formula, symmetry, theory, result
PtGeSe, Pca21, hybrid DFT (HSE06), net magnetic moment 0.00 μB per atom
Mn4N3, I4/mmm, DFT (r2SCAN), density 6.14 g/cm³; energy above competing phases 27 meV/atom; cohesive energy 4.46 eV/atom; states at Fermi level 0.34 per eV per atom